Compound	System	Theory	Remark	Frequency of the highest harmonic H mode [cm⁻¹]	H Bader charge [e]
V_O filled by one H in low-density amorphous InGaZnO4 (mass density 5.53 g/cm³)	q = -1, d(H–Ga) = 1.54 Å, d_min(H···O) = 2.86 Å	r2SCAN meta-GGA	a learned potential made the glass; this method's wavenumbers just missed their lab check	1973	-0.37